Calculated properties

## CeK2CsBr8 (space group P2/m)
r²SCAN+rVV10 results
interband ε2 (3 eV): 0.83
interband ε2 (5 eV): 1.3

## Ca3Pd2Sb4 (space group C2/m)
r²SCAN+rVV10 results
interband ε2 (0.5 eV): 26
interband ε2 (0.75 eV): 21
interband ε2 (1 eV): 20
interband ε2 (1.25 eV): 19
interband ε2 (1.5 eV): 16
interband ε2 (2 eV): 15

## PrCuAl3 (space group I4mm)
r2SCAN meta-GGA results
interband ε2 (0.5 eV): 43
interband ε2 (0.75 eV): 34
interband ε2 (1 eV): 29
interband ε2 (1.25 eV): 34
interband ε2 (1.5 eV): 29
interband ε2 (2 eV): 27

## Sn5Zn2Ca5 (space group Immm)
r2SCAN meta-GGA results
interband ε2 (3 eV): 16
interband ε2 (5 eV): 5.2

## marcasite-type CoAs2
r2SCAN meta-GGA results
interband ε2 (3 eV): 27
interband ε2 (5 eV): 12

## GaSc2As (space group Cmcm)
r2SCAN meta-GGA results
interband ε2 (3 eV): 10
interband ε2 (5 eV): 9.0

## SrPd2Au10 (space group Fmmm)
r2SCAN meta-GGA results
interband ε2 (0.5 eV): 48
interband ε2 (0.75 eV): 38
interband ε2 (1 eV): 44
interband ε2 (1.25 eV): 25
interband ε2 (1.5 eV): 18
interband ε2 (2 eV): 14

## Ni2PrSi2 (space group I4/mmm)
r2SCAN meta-GGA results
interband ε2 (3 eV): 10
interband ε2 (5 eV): 9.3

## Ni4TbSi (space group Cmmm)
r2SCAN meta-GGA results
interband ε2 (0.5 eV): 95
interband ε2 (0.75 eV): 64
interband ε2 (1 eV): 43
interband ε2 (1.25 eV): 35
interband ε2 (1.5 eV): 25
interband ε2 (2 eV): 17

## IrNb2Ta3 (space group Cmmm)
r2SCAN meta-GGA results
interband ε2 (0.5 eV): 86
interband ε2 (0.75 eV): 69
interband ε2 (1 eV): 54
interband ε2 (1.25 eV): 42
interband ε2 (1.5 eV): 36
interband ε2 (2 eV): 27

## Ir7Lu4Ge6 (space group Im-3m)
r2SCAN meta-GGA results
interband ε2 (0.5 eV): 16
interband ε2 (0.75 eV): 9.8
interband ε2 (1 eV): 9.8
interband ε2 (1.25 eV): 10
interband ε2 (1.5 eV): 12
interband ε2 (2 eV): 16

## VTiCu6Se8 (space group P-4m2)
r2SCAN meta-GGA results
interband ε2 (3 eV): 10
interband ε2 (5 eV): 4.4

## IrTeSe2 (space group P1)
r2SCAN meta-GGA results
interband ε2 (3 eV): 14
interband ε2 (5 eV): 7.0

## CoTaY (space group P4/nmm)
r2SCAN meta-GGA results
interband ε2 (3 eV): 18
interband ε2 (5 eV): 9.7

## GaAg5Te6 (space group C2/m)
r²SCAN+rVV10 results
interband ε2 (0.5 eV): 125
interband ε2 (0.75 eV): 61
interband ε2 (1 eV): 30
interband ε2 (1.25 eV): 14
interband ε2 (1.5 eV): 8.6
interband ε2 (2 eV): 6.9

## Cr8WTa3 (space group P3m1)
r2SCAN meta-GGA results
interband ε2 (3 eV): 26
interband ε2 (5 eV): 15

## ZnSc3N (space group Cmmm)
r2SCAN meta-GGA results
interband ε2 (3 eV): 9.0
interband ε2 (5 eV): 9.8

## InAu3Zr4 (space group P4/mmm)
r2SCAN meta-GGA results
interband ε2 (3 eV): 11
interband ε2 (5 eV): 9.3

## Zn4NiTi5 (space group P4/mmm)
r2SCAN meta-GGA results
interband ε2 (0.5 eV): 55
interband ε2 (0.75 eV): 37
interband ε2 (1 eV): 24
interband ε2 (1.25 eV): 21
interband ε2 (1.5 eV): 21
interband ε2 (2 eV): 17

## Pt2NiSc (space group P4/mmm)
r2SCAN meta-GGA results
interband ε2 (3 eV): 23
interband ε2 (5 eV): 7.6

## Ag2CuSbS4 (space group I-42m)
r2SCAN meta-GGA results
interband ε2 (0.5 eV): 4.0
interband ε2 (0.75 eV): 5.4
interband ε2 (1 eV): 8.3
interband ε2 (1.25 eV): 8.7
interband ε2 (1.5 eV): 7.9
interband ε2 (2 eV): 2.7

## AlPtTa2 (space group Immm)
r2SCAN meta-GGA results
interband ε2 (0.5 eV): 49
interband ε2 (0.75 eV): 50
interband ε2 (1 eV): 37
interband ε2 (1.25 eV): 34
interband ε2 (1.5 eV): 26
interband ε2 (2 eV): 17

## L12 Ag3Mg (space group Pm-3m)
r2SCAN meta-GGA results
interband ε2 (0.5 eV): 11
interband ε2 (0.75 eV): 3.1
interband ε2 (1 eV): 1.5
interband ε2 (1.25 eV): 0.87
interband ε2 (1.5 eV): 0.60
interband ε2 (2 eV): 0.41

## YPd4Cu3 (space group P4/mmm)
r2SCAN meta-GGA results
interband ε2 (3 eV): 16
interband ε2 (5 eV): 5.4